{"compound": "Sr₂P₇Br", "space_group": "P2₁3", "method": "DFT-r2SCAN", "energy offset between the first and second valence bands [eV]": 0.00}
{"compound": "KLiSrCl₄", "space_group": "P2₁/m", "method": "r²SCAN+rVV10", "energy offset between the first and second valence bands [eV]": 0.01}
{"compound": "Sr₃Sc₂O₅Cl₂", "space_group": "I4/mmm", "method": "DFT-r2SCAN", "energy offset between the first and second valence bands [eV]": 0.01}
{"compound": "C₂₂H₁₃IO₂", "space_group": "P-1", "method": "r²SCAN+rVV10", "energy offset between the first and second valence bands [eV]": 0.12}
{"compound": "Cs₂RbIrCl₆", "space_group": "Fm-3m", "method": "r²SCAN+rVV10", "energy offset between the first and second valence bands [eV]": 0.00}
{"compound": "Sr₃Th₃UN₈", "space_group": "R-3m", "method": "DFT-r2SCAN", "energy offset between the first and second valence bands [eV]": 0.00}
{"compound": "LiTaAs2O6", "space_group": "C2", "method": "DFT-r2SCAN", "energy offset between the first and second valence bands [eV]": 0.37}
{"compound": "Ag₃CuSe₂", "space_group": "Ibam", "method": "DFT-r2SCAN", "energy offset between the first and second valence bands [eV]": 0.37}
{"compound": "Rb₂KInF₆", "space_group": "P2₁/c", "method": "DFT-r2SCAN", "energy offset between the first and second valence bands [eV]": 0.00}
{"compound": "Na₂LiBi", "space_group": "P6₃/mmc", "method": "r²SCAN+rVV10", "energy offset between the first and second valence bands [eV]": 0.00}
{"compound": "SrSmCuSe3", "space_group": "Cmcm", "method": "r²SCAN+rVV10", "energy offset between the first and second valence bands [eV]": 0.00}
{"compound": "Ag₂Te₂O₅", "space_group": "Ima2", "method": "r²SCAN+rVV10", "energy offset between the first and second valence bands [eV]": 0.29}
{"compound": "Y₉Al₅S₂₁", "space_group": "R3", "method": "DFT-r2SCAN", "energy offset between the first and second valence bands [eV]": 0.00}
{"compound": "Zr₃Ru₄Sn", "space_group": "R-3m", "method": "DFT-r2SCAN", "energy offset between the first and second valence bands [eV]": 0.02}
{"compound": "Ti₂Pt₂GaBi", "space_group": "I-42d", "method": "DFT-r2SCAN", "energy offset between the first and second valence bands [eV]": 0.00}
{"compound": "W₃MoSe₄S₄", "space_group": "P-6m2", "method": "r²SCAN+rVV10", "energy offset between the first and second valence bands [eV]": 0.06}
{"compound": "C₁₃H₁₅NO₄S", "space_group": "P2₁", "method": "r²SCAN+rVV10", "energy offset between the first and second valence bands [eV]": 0.00}
{"compound": "Hg2SnF8", "space_group": "C2/m", "method": "DFT-r2SCAN", "energy offset between the first and second valence bands [eV]": 0.19}
{"compound": "Na₃AsS₄", "space_group": "I-43m", "method": "DFT-r2SCAN", "energy offset between the first and second valence bands [eV]": 0.00}
{"compound": "Cs₂Pt₃Se₄", "space_group": "Fmmm", "method": "r²SCAN+rVV10", "energy offset between the first and second valence bands [eV]": 0.32}
{"compound": "Na3AuO", "space_group": "Pm-3m", "method": "DFT-r2SCAN", "energy offset between the first and second valence bands [eV]": 0.22}
{"compound": "CaAl₂GeO₆", "space_group": "R-3", "method": "DFT-r2SCAN", "energy offset between the first and second valence bands [eV]": 0.07}
{"compound": "Cs4Au2BiAs", "space_group": "Amm2", "method": "r²SCAN+rVV10", "energy offset between the first and second valence bands [eV]": 0.63}
{"compound": "Li₂SrP₂O₇", "space_group": "R32", "method": "DFT-r2SCAN", "energy offset between the first and second valence bands [eV]": 0.00}
{"compound": "ZnAl₂S₄", "space_group": "I-42m", "method": "DFT-r2SCAN", "energy offset between the first and second valence bands [eV]": 0.00}
{"compound": "K₆Ti₂O₇", "space_group": "P2₁/c", "method": "DFT-r2SCAN", "energy offset between the first and second valence bands [eV]": 0.00}
{"compound": "NaRa4Bi3O12", "space_group": "Im-3m", "method": "DFT-r2SCAN", "energy offset between the first and second valence bands [eV]": 0.00}
{"compound": "Mg₂TeSe", "space_group": "P3m1", "method": "r²SCAN+rVV10", "energy offset between the first and second valence bands [eV]": 0.00}
{"compound": "C10H7BF2N2O2", "space_group": "P-1", "method": "r²SCAN+rVV10", "energy offset between the first and second valence bands [eV]": 0.22}
{"compound": "K₂PtS₁₅", "space_group": "Cc", "method": "r²SCAN+rVV10", "energy offset between the first and second valence bands [eV]": 0.00}
{"compound": "La₂Ni₂O₅", "space_group": "P4₂/m", "method": "r²SCAN+U", "energy offset between the first and second valence bands [eV]": 0.00}
{"compound": "Cs₂KGaCl₆", "space_group": "Fm-3m", "method": "r²SCAN+rVV10", "energy offset between the first and second valence bands [eV]": 0.00}